DFT results

HfSn3S3Se5 (P3m1), Bi substituting for Sn (site 1 of 3), 1 in 9
functional: vdW-DF2
calculated gap between filled and empty levels: 0.000 eV

ordered Sn0.25Ge0.75S0.5Te0.5 (Pm), Sb_Ge defect (next to 1 S), 1 of 12 replaced
functional: HSE06
calculated gap between filled and empty levels: 0.000 eV

Ga8P2As3Sb3 (Pm)
functional: PBEsol
calculated gap between filled and empty levels: 0.000 eV

In2Al4PSb5 (P1), neutral Al vacancy (site 4 of 4), 24-atom cell
functional: HSE06
calculated gap between filled and empty levels: 0.000 eV

Sr3Lu4O9 (R3), Ti_Lu defect (site 3 of 4), 1 of 8 replaced
functional: DD-RSH-CAM
calculated gap between filled and empty levels: 4.370 eV
net spin moment of the cell: 1 μB
largest spin moment on one atom: 0.792 μB

Janus SnSSe, neutral Sn_Se defect, 27 atoms per supercell
functional: optB88-vdW
calculated gap between filled and empty levels: 0.000 eV

WMo2VTe8 (P-6m2), neutral H_i defect, 36 atoms per supercell
functional: r²SCAN+rVV10
calculated gap between filled and empty levels: 0.095 eV

NbSn3S8, free-standing 2D crystal
functional: HSE06
remark: doubtful: the k-points may have missed a band edge, or a crossing of bands
calculated gap between filled and empty levels: 0.066 eV